Simulation summary

Experiment gives unstrained Ga0.5In0.5P (alloy, F-43m) a band gap of 1.9 eV (298 K, direct, random alloy (disordered Ga/In)).
Task: estimate the HSE06@PBE result for GaInP₂ (P3m1) (under biaxial strain of -0.8% in the (0001) plane).
Answer: computed smallest direct gap 1.478 eV

Q: What does DFT-PBE give for Ni₇PdSi₄ (P3̄m1) (5 GPa)?
A: The lattice constant a is 3.906 Å, the lattice constant c is 10.15 Å, the density is 7.792 g/cm³ and the mean distance to the nearest neighbour is 2.336 Å.